Simulation summary

formula; theory; remark; static dielectric constant
melt-quenched amorphous Si0.62K0.22P0.11Mg0.05Ox; DFT-r2SCAN; a learned potential made the glass; 5.01
melt-quenched amorphous Si0.75Al0.17Zr0.08Ox; DFT-r2SCAN; a learned potential made the glass; 5.04
melt-quenched amorphous SnAlInZnOx (Sn:Al:In:Zn = 77:10:8:5); DFT-r2SCAN; a learned potential made the glass; 15.0
amorphous Ga39In34Sn27 oxide; DFT-r2SCAN; a learned potential made the glass; 15.2
melt-quenched amorphous Al0.29Ta0.27Hf0.25Si0.19Ox; DFT-r2SCAN; a learned potential made the glass; 11.6
melt-quenched amorphous Hf0.3Zr0.3Ta0.28Lu0.12Ox; DFT-r2SCAN; a learned potential made the glass; 19.4
melt-quenched amorphous Y0.68Ti0.32Ox; DFT-r2SCAN; a learned potential made the glass; 21.5
melt-quenched amorphous ZrNbOx (Zr:Nb = 80:20); DFT-r2SCAN; a learned potential made the glass; 24.0
melt-quenched amorphous Al0.53Ge0.47Ox; DFT-r2SCAN; a learned potential made the glass; 9.22
melt-quenched amorphous Ge–Te–Se (33 at.% Ge, 38 at.% Te and 29 at.% Se); DFT-r2SCAN; a learned potential made the glass; 16.1
melt-quenched amorphous GeZnBaOx (Ge:Zn:Ba = 79:11:10); DFT-r2SCAN; a learned potential made the glass; 7.68
melt-quenched amorphous Ta0.59Y0.22Si0.19Ox; DFT-r2SCAN; a learned potential made the glass; 12.6
melt-quenched amorphous Ta0.51Zn0.29Nb0.2Ox; DFT-r2SCAN; a learned potential made the glass; 18.5
melt-quenched amorphous Si0.72Na0.21Zr0.07Ox; DFT-r2SCAN; a learned potential made the glass; 5.70
amorphous Sb40S47Se13; DFT-r2SCAN; a learned potential made the glass; 20.3
amorphous As19Ga13In9Se59; DFT-r2SCAN; a learned potential made the glass; 12.6
melt-quenched amorphous Si:H (27 at.% H, density 2.090 g/cm³); DFT-r2SCAN; a learned potential made the glass; 12.2
melt-quenched amorphous La0.6Hf0.4Ox; DFT-r2SCAN; a learned potential made the glass; 23.0
melt-quenched amorphous In-Ga-O (cation ratio In:Ga = 53:47); DFT-r2SCAN; a learned potential made the glass; 13.8
amorphous Sn70Zn25Si5 oxide; DFT-r2SCAN; a learned potential made the glass; 13.7
amorphous Y56Al28Zr16 oxide; DFT-r2SCAN; a learned potential made the glass; 17.1
melt-quenched amorphous SiAlZnOx (Si:Al:Zn = 79:11:10); DFT-r2SCAN; a learned potential made the glass; 4.73
melt-quenched amorphous Ge–Sb–Te–Se (31 at.% Ge, 19 at.% Sb, 28 at.% Te and 22 at.% Se); DFT-r2SCAN; a learned potential made the glass; 31.5
melt-quenched amorphous In0.51Sn0.28Si0.21Ox; DFT-r2SCAN; a learned potential made the glass; 12.8